transition-state theory on rev-vdW-DF2//r²SCAN+rVV10 run on otherwise H-passivated Si(001)-2×1 surface with rebonded SB steps, reaction PH2C(CH3)3(g) → PHC(CH3)3* + H* (dissociative adsorption) at two neighbouring rebonded atoms at a step's foot (bare Si and bare Si), 4.73 nm² surface cell (remark: r2SCAN+rVV10 missed its lab check on barriers) finished: log10(k/s⁻¹) from the adsorbed state at 400 °C = 12.0, log10(k/s⁻¹) from the adsorbed state at 600 °C = 12.2, log10(k/s⁻¹) from the adsorbed state at 800 °C = 12.3, log10(k/s⁻¹) from the adsorbed state at 1000 °C = 12.5
LAK + defect scattering theory run on MoSi2 in I4/mmm, Pt on Si's site (remark: not checked against measurements; only the initial slope, as a whole at.% may add far less; may not be converged with the cell's size) finished: direction-averaged residual resistivity per atomic percent in the dilute limit = 298 μΩ cm per at.%
r²SCAN-D4/SMD//B3LYP-D4 run on aqueous cleavage of the Si-O bond of SiF-O at a corner of the cube Si8O12, whose other corners bear H (a cluster model of SiO2) by water, +3 explicit H2O, pure H2O, associative (remark: this method missed its lab check) finished: Gibbs free energy of association of the separated reactants into the reactant complex at 25 °C = 22.8 kJ/mol, G_rel of the 1st TS (forming Si–O bond, 25 °C, zero at separated reactants) = 51.0 kJ/mol, ΔG(INT1, adduct) at 25 °C relative to separated reactants = 14.6 kJ/mol, ΔG of the second intermediate vs. separated reactants (adduct, 25 °C) = 23.7 kJ/mol, ΔG‡ for Si-O cleavage with H transfer via TS3 measured from the separated reactants at 25 °C = 55.6 kJ/mol, G(product complex) − G(separated reactants) at 25 °C = 9.1 kJ/mol
r²SCAN-D4//ωB97X-D3(BJ) run on gas-phase ion-pair formation e⁻ + SiF(NMe2)2 → Si(NMe2)2⁺ + F⁻ + e⁻ (remark: not checked against measurements) finished: thermodynamic threshold (T = 0 K) = 8.83 eV
RPBE//rev-vdW-DF2 run on AlH2F adsorbed on the Al-terminated (110) surface of γ-TiAl (remark: the same calculation in rev-vdW-DF2 missed its lab check on binding energies; a bond is so stretched that an adsorbate may be little more than its pieces) finished: G_ads (harmonic), 10 Pa, 200 °C = -0.26 eV, G_ads (harmonic), 10 Pa, 300 °C = -0.01 eV, G_ads (harmonic), 10 Pa, 400 °C = 0.25 eV
PBE0-D3(BJ)/SMD//B3LYP-D4 run on the aqueous cleavage of the Si-H bond of Si(OSiH3)(SiH3)2-H (a cluster model of silicon's native oxide) by HF2⁻, 3 further explicit waters, etchant at 1 mol/L, associative path (remark: this method missed its lab check) finished: Gibbs free energy of association of the separated reactants into the reactant complex at 25 °C = 34.7 kJ/mol, Gibbs free energy of the intermediate (adduct) relative to the separated reactants at 25 °C = 38.4 kJ/mol, Gibbs energy of the second transition state relative to the separated reactants (Si-F forms, Si-H breaks and H transfer, 25 °C) = 67.7 kJ/mol, G(product complex) − G(separated reactants) at 25 °C = -51.4 kJ/mol
PBEsol run on gadolinium-doped wurtzite GaN (33.3% of cation sites), unstressed, one Ga32Gd16N48 SQS, uniform polarity inversion across the flat-layer hexagonal state (remark: the same calculation in r2SCAN+rVV10 missed its lab check; real films switch at far lower fields) finished: intrinsic Ec from the steepest slope of the path (forward) = 22.9 MV/cm, Ec,int from the path's maximum slope, backward direction = 24.2 MV/cm
rev-vdW-DF2 run on decomposition of *AlH(CH3)2 to *AlH(CH3) and *CH3 over Al-terminated θ-CuAl2(001) already covered by 21.9 Cu adatoms per nm², surface cell area 1.46 nm² (remark: the layer has a lower arrangement that the search missed; the surface itself rearranges; counts from the reactant's rearranged layer; the top may be too high, as its layer is in a higher form than the reactant's; the layer is metastable) finished: dTS(Al-C), breaking bond = 2.94 angstrom, absolute value of the transition-state imaginary frequency, frozen slab = 77 cm^-1, net Bader charge of the adsorbate at the transition state = 0.36 e, ZPVE correction to the forward barrier height = -0.03 eV
ωB97M-V//ωB97X-D3(BJ) run on breakup of the free negative ion GeBrI3⁻ into GeI3⁻ and Br fragments (remark: not checked against measurements) finished: E_diss at 0 K = 1.63 eV
scalar-relativistic MP2 run on isolated neutral Cd–Cs atom pair, lowest state found, referenced to the free atoms (remark: not checked against measurements) finished: pair interaction energy at an interatomic distance of 0.45 Å = 4842.8 eV, pair interaction energy at an interatomic distance of 0.5 Å = 3584.8 eV, pair interaction energy at an interatomic distance of 0.6 Å = 2023.1 eV, pair interaction energy at an interatomic distance of 0.7 Å = 1188.3 eV, pair interaction energy at an interatomic distance of 0.8 Å = 749.7 eV, pair interaction energy at an interatomic distance of 0.9 Å = 477.3 eV
r²SCAN-D4//PBE0-D3(BJ) run on gas-phase reaction Ti(NEt2)(OMe)3 → Ti(NHEt)(OMe)3 + C2H4 (remark: not checked against measurements) finished: enthalpy of reaction at 298 K = 85.9 kJ/mol
B2GP-PLYP-D3(BJ)//ωB97X-D3(BJ) run on gas-phase dissociative electron attachment e⁻ + CoEt(CO)3 → Co(CO)3 + C2H5⁻ (remark: not checked against measurements; the double hybrid and the other functionals disagree; spin-contaminated) finished: thermodynamic threshold (T = 0 K) = 3.83 eV
ωB97M(2)//PBE0-D3(BJ) run on gaseous PtF6 (remark: spin-orbit coupling is treated only roughly) finished: EBS(MS = 0) − E(S = 1) = 17.2 kJ/mol
PBE0-D3(BJ)//ωB97X-D3(BJ) run on gas-phase oxidative addition Ru(Me-amd)2(CO) + HCl → RuH(Me-amd)2Cl(CO), Me-amd: N,N'-dimethylacetamidinate (remark: the same calculation in ωB97M-V missed its lab check on transition metals' reaction enthalpies; a species has a lower, rearranged form) finished: ΔH_rxn at 298 K = -64.5 kJ/mol
optB88-vdW//r²SCAN+rVV10 run on Ru (0001), bare, reaction HfCl4 → HfCl3* + Cl* at a full inhibitor layer of trichloro(propyl)silane (bound by Si(nPr)Cl3 → SiC3H7Cl* + 2 Cl*; 1.3 per nm²), 1.57 nm² supercell (remark: not checked against measurements; the inhibitors move aside, over an unknown barrier) finished: adsorbed-product state energy with respect to the isolated reactants = -2.41 eV
LAK on r²SCAN geometries run on amorphous InZnO_x (In/Zn = 1/1), O atom (of a hydroxyl; neighbours Zn at 1.97 Å (which has 4 O), Zn at 2.06 Å (4 O), Zn at 2.46 Å (5 O); H at 1.024 Å; 1.02 Å from the defect) at interstitial H (charge +1; as a hydroxyl; nearest metals Zn at 2.2 Å, Zn at 2.3 Å, In at 2.4 Å, Zn at 2.8 Å and In at 2.9 Å) (remark: such values missed their lab check; a learned potential made the glass) finished: ¹⁷O quadrupole coupling constant (C_Q) = 3.06 MHz, EFG tensor asymmetry = 0.82